First-principles data

lone W adatom on the Pb-alloyed Ta(110) surface, with Pb in 25% of top-layer sites; RPBE (remark: the same calculation in r2SCAN+rVV10 missed its lab check on metal adatoms; the adatom is metastable, as it's lower once it enters or rearranges the surface; the added element's arrangement is assumed); energy of adsorption from the free atom (negative for stable adsorption) -5.193 eV
amorphous indium gallium oxide with an atomic In:Ga ratio of 3:1, In atom (bonded to 6 O; 3.93 Å from the defect) at interstitial H (charge -1; as H on metal; nearest metals Ga at 1.6 Å, In at 2.3 Å, In at 3.0 Å, Ga at 3.4 Å and In at 3.5 Å); r2SCAN meta-GGA (remark: not checked against measurements; a learned potential made the glass; usually not the lowest form at this charge; includes a lasting rearrangement of the glass; without the cell's charged background, about 0.2 eV higher per unit of positive charge; with the core hole its sign may differ); initial-state In 1s core-level shift (CLS) from the mean In binding energy in the defect-free film -0.11 eV; initial-state chemical shift of the In 1s XPS binding energy from the same atom's defect-free value -0.03 eV
IGZO in R3m, cerium on the gallium site (Ce_{Ga}), ordered host, defect charge +1, defect density 1E20/cm³, carrier scattering of phonons omitted, direction-averaged; r²SCAN + T-matrix and Boltzmann transport (remark: this method missed its lab check on dopants that give free carriers; the defect's scattering is probably a little low; the real, disordered material conducts heat much less well); phononic thermal conductivity k_ph at 200 K 30.0 W/(m K); phononic thermal conductivity k_ph at 400 K 13.9 W/(m K); phononic thermal conductivity k_ph at 600 K 9.13 W/(m K)
one Co adatom on pseudomorphic 2 ML Co/Rh(111); transition-state theory on r²SCAN+rVV10 with PBEsol's prefactor (remark: not checked against measurements; a lower route may have been missed; it's partly embedded in the top layer; the added element's arrangement is assumed); k_hop per path along the easiest direction (T = 25 °C) 7.4e+07 s⁻¹; k_hop per path along the easiest direction (T = 100 °C) 7.4e+08 s⁻¹; k_hop per path along the easiest direction (T = 250 °C) 1e+10 s⁻¹; k_hop per path along the easiest direction (T = 400 °C) 4.3e+10 s⁻¹
conversion of [Hf(OH)6]²⁻ and C2H6O2 to [Hf(C2H5O2)(OH)5]²⁻ and H2O in the aqueous phase, ligand, in any protonation state: ethylene glycol; ωB97M-V/C-PCM//B3LYP-D4 with no outer waters (remark: not checked against measurements, and ωB97M-V/SMD's mean absolute error on binding constants is 9.3 log units); log K value for the reaction at 25 °C 2.6
amorphous SiO2 with 1.4 free OH per nm², reaction Si* + 4 CH3OH(g) → Si vacancy holding 4 H + Si(OCH3)4(g) at a top Si atom (originally bonded to 4 O), 1.45 nm² cell; ωB97M-V//r²SCAN+rVV10 (remark: r2SCAN+rVV10 missed its lab check on which materials etch; a state may be metastable; another Si also takes a fifth neighbour, which the equation doesn't show; one patch of a glass that a learned potential made; the site is in a strained three-membered ring; the surface is metastable, as it has a lower form); energy change of the overall reaction per etched atom -2.48 eV
hexagonal La2O3 in P-3m1, Zr on La's site next to a vacancy of O, in its lowest form at each charge; DD-r²SCAN (remark: not checked against measurements); algebraically smallest eigenvalue of P_ij, the elastic dipole tensor, in the +3 charge state with E_F at the valence-band edge (positive if the crystal expands) -9.1 eV; elastic dipole P_mid (intermediate eigenvalue, positive for outward expansion of the crystal), charge +3, E_F = VBM -8.8 eV; maximum principal elastic dipole, charge +3, E_F − E_VBM = 0 (positive for expansion) 1.1 eV
Se-doped 2H-MoS2 (P63/mmc, 6.25% of S sites substituted, 2.3×10²¹ cm⁻³), layered bulk, periodic dopants (q = 0), undoped r2SCAN+rVV10 cell, w/o SOC; HSE06 on r²SCAN+rVV10 geometries (remark: not checked against measurements); scattering potential of the dopant for conduction electrons (product of cell volume and r.m.s. matrix element, wave vector change 1.14 Å⁻¹, 0.02 eV from the band edge) 6 eV Å³